First-principles data

Compound & Space group & Case & Functional & Remark & Result \\
\hline
rutile germanium dioxide & - & oxygen-site nitrogen, charge +2, spin 1/2, about C1 symmetry, nucleus: Ge with 5 O at 1.83 to 1.91 Å and 1 N at 2.04 Å, 2.04 Å from the atom with the most spin & PBEsol on HSE06 geometries & this charge is never the stable one; the isotropic part lacks core polarization & a_iso(⁷³Ge) 7.39 MHz; anisotropic ⁷³Ge hyperfine coupling constant b (A∥ = a + 2b) 0.16 MHz \\
a free-standing (101) film of 6 cation layers cut from tetragonal (P42/nmc) HfO2 & - & indexed on a 3.6 × 3.6 × 5.2 Å cell, 1×2 cell, bare, doped with 1 Si for Hf per 89 Å² cell, dopants in the middle layers & r²SCAN+rVV10 & not checked against measurements & solution energy with α-cristobalite consumed and monoclinic HfO2 released 0.774 eV per Si; absolute value of the change in the vacuum potential jump on dopant incorporation 0.00 eV \\
H loss from SiHN(C(CH3)(NCH3))(CH3)* to give SiN(C(CH3)(NCH3))(CH3)* + H* on the Ni-terminated (100) facet of δ-Ni2Si (axis order b < a < c) & - & - & harmonic transition-state theory on RPBE//rev-vdW-DF2 & the surface itself rearranges & log10(k_1/s⁻¹), forward step, T = 200 °C 13.0; log10(k_1/s⁻¹), forward step, T = 300 °C 13.1; log10(k_1/s⁻¹), forward step, T = 400 °C 13.1; common logarithm of the rate constant of the back reaction in s⁻¹ per site, at 300 °C and unit coverages 10.1 \\
zinc-blende GaP & F-43m & Zr on Ga's site, charge +1, no free-carrier scattering, 1e20 defects/cm³ & r²SCAN + T-matrix and Boltzmann transport & this method missed its lab check on dopants that give free carriers; the defect's scattering is probably a little low & LTC at 300 K with the defect modelled solely by changes in interatomic force constants 41.1 W/m-K \\
amorphous In-Ga-Zn oxide (In:Ga:Zn = 1:1:4) & - & In atom (bonded to 6 O; 3.75 Å from the defect) at an O vacancy (charge +2; the missing O was bonded to 1 In and 3 Zn; nearest metals Zn at 1.9 Å, Zn at 2.1 Å, In at 2.2 Å, Zn at 2.5 Å and Zn at 3.6 Å) & r2SCAN & such values missed their lab check, which had only other elements; a learned potential made the glass & indium-115 quadrupolar coupling C_Q -112 MHz; η_Q 0.79 \\
CuAu-ordered Ga0.5Al0.5As & P-4m2 & aluminum-site gold, atomically ordered alloy & G0W0 from r²SCAN + r²SCAN relaxation energies & spin-orbit coupling matters here, and is left out; less sure for a partly filled d or f shell; not converged with the cell's size; not checked against measurements & (-2/-1) thermodynamic transition level above the valence band edge 1.10 eV \\
pyridine adsorbed on TiN(111), with a full layer of O in the places of the next N & - & adsorbed without dissociation, 1.08/nm² & r²SCAN+rVV10 & an idealized termination; a bond of the surface opens & shortest bond from adsorbate N to surface Ti 2.08 Å; largest change in carbon-nitrogen bond length on adsorption 0.013 Å \\
gas-phase reaction Ga(hfac)3 + H2O → Ga(OH)(hfac)2 + Hhfac & - & hfac: hexafluoroacetylacetonato & PBE0-D3(BJ) & - & transition-state imaginary wavenumber (magnitude) 636 1/cm; O-H distance of the breaking bond at the TS 1.210 Å; Ga-O distance of the breaking bond at the TS 2.407 Å; r‡(O···H), forming 1.195 Å; r‡(Ga···O), forming 1.902 Å \\